DFT results

amorphous SiO2 slab bearing 4.1 OH per square nanometer of surface, band of the symmetric Si-O stretch of O bonded to C and Si (mixed with the skeletal bend at Si bonded to C and three O; Si-C stretch of CH2 bonded to C and Si; one mode per cell) at the reacting site after the step O-H* + Si(nPr)(OMe)3 → O-Si(nPr)(OMe)2* + MeOH, 1.5 nm² cell | r²SCAN+rVV10 (remark: one small patch, and a learned potential made the glass; the product may have lower forms) | mean length of the stretching bonds: 1.639 Å | Cartesian force constant between the bond's two atoms (along the bond): 23.8 eV/Å² | share of the named motion in the band: 25 %
melt-quenched amorphous InGaZnO4 (quench rate 3 K/ps), In atom (neighbours O at 2.01, 2.03 and 2.16 Å; H at 1.84 Å; nearest metal Zn at 3.27 Å; 1.84 Å from the defect) at an O vacancy holding two H (charge +2; as one H on metal and a hydroxyl; the missing O was bonded to 2 In and 1 Zn; nearest metals In at 2.1 Å, Zn at 2.1 Å, In at 2.2 Å, Ga at 2.9 Å and Zn at 3.4 Å) | LAK ΔSCF on r²SCAN geometries (remark: not checked against measurements; a learned potential made the glass; without the cell's charged background, about 0.2 eV higher per unit of positive charge) | core-level In 3d binding-energy shift (relative to its element's mean in the defect-free film): 0.39 eV
the reaction Ru(EtCp)2* → Ru(cyclo[C(CHCH3)CHCHCHCH])(EtCp)* + H* on Ru(0001) precovered with 5.0 O per nm², 1.59 nm² cell | r²SCAN+rVV10//rev-vdW-DF2 (remark: the same calculation in rev-vdW-DF2 missed its lab check on clean surfaces' barriers; the barrier may be too high, as the path starts above the reactants' lowest state) | activation barrier from the adsorbed reactant: 0.72 eV | energy of the transition state less that on the clean surface, both relative to the gas: 0.35 eV
SiBr2CH3* → CH3* + SiBr2* on Si-terminated C54-TiSi2(111) | rev-vdW-DF2 (remark: not checked against measurements) | reaction energy (each species adsorbed separately): 0.32 eV